Simulation summary

As substituting for Se in Hg4S2SeTe (space group Pmm2) (1 in 4) was studied in r²SCAN, where its cell length a equals 4.349 Å, its cell length b equals 8.691 Å, its lattice parameter c equals 6.138 Å, its average bond length at the dopant site (4 nearest neighbors) equals 2.550 Å and its change in cell volume per atom equals -0.387 %. A phosphorus atom occupying a tellurium lattice site (site 2 of 2) in WMo2Se2Te4 (space group #187) (1 in 16) was studied in r2SCAN+rVV10, where its cell length a equals 3.442 Å, its lattice parameter c equals 21.41 Å, its average bond length at the dopant site (3 nearest neighbors) equals 2.368 Å and its change in cell volume per atom equals -1.092 %. Y3HfNi8 (space group #160) was studied in r²SCAN, where its cell length a equals 4.986 Å and its lattice parameter c equals 24.46 Å. A two-dimensional structure of Ta2BSe2 was studied in r²SCAN, where its cell length a equals 3.382 Å and its thickness between the outermost atoms equals 5.897 Å. A chlorine atom occupying a selenium lattice site (site 4 of 4) in TiSnPt2Se8 (space group #2) (1 in 16) was studied in r2SCAN+rVV10, where its cell length a equals 3.706 Å, its cell length b equals 6.498 Å, its lattice parameter c equals 12.04 Å, its average bond length at the dopant site (3 nearest neighbors) equals 2.708 Å and its change in cell volume per atom equals 1.901 %. Within r²SCAN, a zirconium atom occupying a tantalum lattice site in TaWGe (space group #157) (1 in 9) is found to have a cell length a of 7.066 Å, a lattice parameter c of 3.342 Å, an average bond length at the dopant site (13 nearest neighbors) of 2.968 Å and a change in cell volume per atom of 0.905 %. Within r²SCAN, a tin atom occupying a vanadium lattice site in CV2 (space group #164) (1 in 18) is found to have a cell length a of 2.899 Å, a lattice parameter c of 4.561 Å, an average bond length at the dopant site (3 nearest neighbors) of 2.287 Å and a change in cell volume per atom of 2.874 %. A chlorine atom occupying an oxygen lattice site (5-fold site) in Sr2ScNbO6 (space group #12) (1 in 24) was studied in r²SCAN, where its cell length a equals 10.04 Å, its cell length b equals 5.696 Å, its lattice parameter c equals 5.739 Å, its average bond length at the dopant site (2 nearest neighbors) equals 2.444 Å and its change in cell volume per atom equals 3.087 %. W substituting for In in CuInTe2 (space group I-42d) (10% W) was studied in r²SCAN, where its cell length a equals 6.209 Å, its lattice parameter c equals 12.47 Å, its average bond length at the dopant site (4 nearest neighbors) equals 2.629 Å and its change in cell volume per atom equals -0.907 %. A zinc atom occupying a gallium lattice site in LaAu5Ga2Sn (space group #123) (1 in 8) was studied in r²SCAN, where its cell length a equals 4.552 Å, its lattice parameter c equals 8.752 Å, its average bond length at the dopant site (5 nearest neighbors) equals 2.554 Å and its change in cell volume per atom equals -0.085 %. Y3Rh2AgIn3 (space group #157) was studied in r²SCAN, where its cell length a equals 7.670 Å and its lattice parameter c equals 3.841 Å. Within r²SCAN, MnFe2Ga (space group Immm) is found to have a cell length a of 3.197 Å, a cell length b of 3.966 Å, a lattice parameter c of 8.087 Å, a density of 7.655 g cm⁻³, an average nearest-neighbor distance of 2.547 Å and a min. internuclear distance of 2.547 Å. Within r²SCAN, a carbon atom occupying a nitrogen lattice site in AcZn2PN4 (space group #121) (1 in 16) is found to have a cell length a of 5.306 Å, a lattice parameter c of 7.151 Å, a d_avg (doped site to nearest atom) of 1.765 Å and a change in cell volume per atom of 0.808 %. Sc4AsSb2Bi (space group #10) was studied in r²SCAN, where its cell length a equals 7.118 Å, its cell length b equals 4.098 Å and its lattice parameter c equals 7.145 Å. Within r²SCAN, Bi substituting for Mg in MgCdZn2O4 (space group P-42m) (1 in 4) is found to have a cell length a of 4.761 Å, a lattice parameter c of 4.702 Å, an average bond length at the dopant site (4 nearest neighbors) of 2.246 Å and a change in cell volume per atom of 3.984 %. Within r²SCAN, CaY2Se4 (space group P2/m) is found to have a cell length a of 7.045 Å, a cell length b of 4.135 Å and a lattice parameter c of 7.185 Å.